Crystal & Space group & Case & Method & Remark & Result \\
\hline
CoCr & #51 & - & rev-vdW-DF2 & - & calculated band gap 0.00 eV \\
Au4Ba2MgSi3 & #115 & substitutional As impurity at the Si site (As_Si) (4-fold site), 1 in 12 & rev-vdW-DF2 & - & near-Fermi-level density of states (DOS, window half-width ≈ 0.4 eV) 0.424 states/eV per atom \\
Mg2Zn3S4Se & Cm & (010) surface, 3.9 Å film & hybrid DFT (HSE06) & - & electron affinity χ 2.87 eV \\
BeSe3Te2Zn4 & #44 & - & DFT-PBEsol & - & bulk modulus K 61 GPa \\
ordered In0.2Ga0.8P0.2Sb0.8 & #160 & neutral Ga self-interstitial (Ga_i), 30-atom cell, from the pure elements & DFT-PBEsol & doubtful: it relaxed to a cell whose proportions differ from the given one's by over 8% & formation energy E_f 1.30 eV \\
Ge2La2Pd & #12 & substitutional Pt impurity at the Pd site (Pt_Pd), 1 in 6 & DFT-PBEsol & - & energy of substitution -0.42 eV \\
MnSi2 & #139 & (001) surface, 7.3 Å film & DFT-PBEsol & - & γ_surf 2.31 J/m2 \\
Bi3La & - & (100) thin film, about 9 Å thick ({110} on the underlying tetragonal axes), with Pb for the outermost Bi & DFT-PBEsol & - & mean distance to the closest neighbouring atom 3.238 Å; thickness t measured between outermost atomic centres 7.534 Å; first-neighbor distance from a substitutional site to the film's host atoms 3.449 Å \\
ordered W0.5Mo0.5Se1.5Te0.5 & #187 & neutral Se vacancy (V_Se) (site 1 of 3), 48-atom cell & DD-RSH-CAM & - & calculated max. energy gap near EF 0.356 eV; calculated energy separation between the highest filled and lowest empty states 0.356 eV \\
GaMg4Sn5 & #123 & (110) surface, 4.7 Å film & DFT (r2SCAN) & - & work function Φ 4.22 eV \\
TeV3 & #223 & - & DFT-PBEsol & - & formation energy from the elements -0.21 eV/atom \\
AlAuHf & #187 & - & DFT-PBEsol & doubtful & near-Fermi-level density of states (DOS, window half-width ≈ 0.4 eV) 0.491 states/eV per atom \\
Ag2GeLaSn & #107 & substitutional Ga impurity at the Ge site (Ga_Ge), 1 in 5 & DFT (r2SCAN) & - & energy of substitution -0.06 eV \\
S4Sc3 & #2 & substitutional P impurity at the S site (P_S) (4-fold site), 1 in 16 & DFT (r2SCAN) & - & energy of substitution 1.75 eV \\
beta-Al2TiO5 & Cmcm & Ru substituting for Ti, 25% Ru & DFT (LDA) & - & total spin moment ms of the cell 2 Bohr magnetons; maximum atom-resolved spin moment 1.317 Bohr magnetons \\
stannite-type Cu2GeHgS4 & - & substitutional Mn impurity at the Cu site (Mn_Cu), 1 in 8 & DFT (r2SCAN) & - & energy of substitution -0.28 eV \\
In3PdTi2Zr10 & #25 & far pair & HSEsol & doubtful: it includes the strain energy of another functional's geometry & defect–defect interaction energy (negative if attractive) -0.092 eV \\
AgAlSeTe & #24 & - & PET-OMat-S+D3(BJ) (machine-learned potential) & - & cell volume per atom 27.0 Å3/atom \\
Cl4FeK & #14 & (001) surface, 4.9 Å film & r2SCAN+rVV10 & - & maximum atom-resolved spin moment 3.894 Bohr magnetons \\
ordered Hf0.5Ti0.5F3 & #225 & substitutional S impurity at the F site (S_F), 1 in 24 & DFT (r2SCAN) & - & unit-cell edge length a 8.069 Å; mean dopant-site bond length (CN = 2) 2.366 Å; relative change in volume per atom -4.163 % \\
ordered Ga0.5Al0.5P0.5As0.5 & #25 & - & SG4 & - & calculated max. energy gap near EF 1.034 eV; calculated energy separation between the highest filled and lowest empty states 1.034 eV \\
Sb2Sr & #11 & (110) surface, 6.4 Å film & hybrid DFT (HSE06) & doubtful: it includes the strain energy of another functional's geometry & γ_surf 0.47 J/m2 \\
H4K2Mg & #139 & (100) surface, 10.0 Å film & HSE12s & - & calculated direct band gap 3.358 eV \\
zinc-blende BeO & - & (110) surface, 5.4 Å film & DFT-PBEsol & - & γ_surf 1.61 J/m2 \\
Pd3Se4 & #12 & - & SCAN & doubtful: it includes the strain energy of another functional's geometry & formation energy from the elements -0.31 eV/atom \\
GeNi3Rh4 & #139 & - & PET-OMat-S (machine-learned potential) & - & arithmetic mean of the Voigt and Reuss shear moduli 80.81 GPa; E_VRH 214.8 GPa; C11 298.8 GPa; C12 137.2 GPa; C13 187.2 GPa; C33 266.1 GPa \\
CuCdGaS3 & Cm & - & DFT-PBEsol & doubtful: the gap is so narrow that the bands may be inverted & directionally averaged hole effective mass (harmonic mean) 0.196 m0 \\
Cs2Hg3Ge2S8 & P-1 & (110) surface, 8.0 Å film & DFT (r2SCAN) & - & electron affinity χ 3.51 eV \\
Cu2HgSiSe2Te2 & Fmm2 & (110) surface, 8.9 Å film & DFT (LDA) & - & near-Fermi-level density of states (DOS, window half-width ≈ 0.2 eV) 0.708 states/eV per atom \\
Ga3Mg2Ni & #63 & (010) surface, 12.7 Å film & HSE12 & doubtful: it includes the strain energy of another functional's geometry & γ_surf 1.16 J/m2 \\
O7P2Zr & #58 & (001) surface, 5.4 Å film & DFT-PBEsol & - & electron affinity χ 4.79 eV \\
ordered Hg0.5Zn0.5SnSb2 & #82 & substitutional Tl impurity at the Hg site (Tl_Hg), 20% Tl & DFT (r2SCAN) & - & unit-cell edge length a 6.452 Å; c-axis length 12.90 Å; mean dopant-site bond length (CN = 4) 2.897 Å; relative change in volume per atom 1.114 % \\